First-principles data

| Compound | Case | Method | Remark | Smallest bonded Cu–Cu distance [Å] | Length of the longest copper–copper bond [Å] | min. Cu-C bond length (C in adsorbate) [Å] | Length of the longest copper–carbon bond to the adsorbed species [Å] | Copper–cobalt bond distance to the adsorbate [Å] |
|---|---|---|---|---|---|---|---|---|
| clean Cu(111) surface | surface Cu atom (bonded to 9 Cu, and to 2 C and Co of the adsorbate; 0.2 Å above the adsorbate-free surface's top heavy atom) beside intact adsorbed dicobalt hexacarbonyl tert-butylacetylene, coverage 0.67 × 10¹⁴ cm⁻² | r2SCAN+rVV10 | partly dissociated, with a bond stretched by over 18% | 2.51 | 2.68 | 2.07 | 2.37 | 2.60 |